Ba₃Sc₂H₂O₅ (I4/mmm, No. 139)
functional: r2SCAN+rVV10
volume per atom: 16.0 Å³/atom